MACE-MPA-0 (machine-learned potential) predicts that As2In3Sb [Cmc21, No. 36] has a K0 of 46 GPa.

DFT (PBE) predicts that Cl2INa3 [P-3m1, No. 164] has a K0 of 20 GPa.

DFT (PBEsol) predicts that CMgSc3 [Pm-3m, No. 221] has a K0 of 89 GPa.

SevenNet-0 (machine-learned potential) predicts that N4NbTa2V [Amm2, No. 38] has a K0 of 341 GPa.

PET-OMAD-S (machine-learned potential) predicts that NbSi8Ti2V [C222, No. 21] has a K0 of 151 GPa.

PET-OMAD-S (machine-learned potential) predicts that Ta2Nb4C3 [C2/m] has a K0 of 201 GPa.

PET-OMat-S (machine-learned potential) predicts that CdHg2Te4Zn [I-42m, No. 121] has a K0 of 35 GPa.

SevenNet-l3i5 (machine-learned potential) gives In2Ga2AlAs2P3 [Cm] a K0 of 61 GPa.

PET-OMat-S (machine-learned potential) gives AuInTe2 [R3m, No. 160] a K0 of 29 GPa.

MACE-MPA-0 (machine-learned potential) gives TiW4 [C2/m, No. 12] a K0 of 296 GPa.

GFN1-xTB (tight binding) gives AsGa2In2P3 [Cmm2, No. 35] a K0 of 70 GPa.

DFT (PBEsol) gives Ba2TeS5 [Cmm2] a K0 of 41 GPa.

DFT (PBEsol) predicts that cubic Br3CdCs has a K0 of 30 GPa.

DFT (PBE) predicts that MgO [Fm-3m] has a K0 of 153 GPa. Experiment gives it a bulk modulus of 162.2 GPa (periclase).

DFT (PBEsol) predicts that Br3I3KLi3Tl2 [Cm, No. 8] has a K0 of 20 GPa.

SevenNet-0 (machine-learned potential) gives Ag2In2SSe3 [C2, No. 5] a K0 of 44 GPa.

rev-vdW-DF2 predicts that Pb4TeSe3 [Pm-3m] has a K0 of 47 GPa.

DFT (PBEsol) gives beta-Sn3N4 [P63/m] a K0 of 116 GPa. As measured, Sn3N4 (γ, spinel, Fd-3m) has a bulk modulus of 149 GPa (equation of state).

DFT (PBEsol) predicts that LuO6Y3 [R3, No. 146] has a K0 of 150 GPa.

Stillinger-Weber (force field) gives Cd3S3SeZn [Pmm2, No. 25] a K0 of 65 GPa.

DFT (PBEsol) predicts that Al3As5GaIn [Imm2, No. 44] has a K0 of 68 GPa.

MACE-MPA-0 (machine-learned potential) gives Cs2NbO6Sb [Fm-3m, No. 225] a K0 of 134 GPa.

PET-MAD-S 1.6+D3(BJ) (machine-learned potential) gives As2Ga2InSb [P3m1, No. 156] a K0 of 55 GPa.

PBEsol+D3 predicts that GaP has a K0 of 90 GPa. Experiment gives it a bulk modulus of 89 GPa (cubic).